| Formula | Symmetry | Method | Formation energy per atom [eV per atom] |
|---|---|---|---|
| Rb3AgSn4 | Pmmn | r²SCAN+rVV10 | -0.32 |
| hexagonal AcH3 | No. 176 | r²SCAN | -0.56 |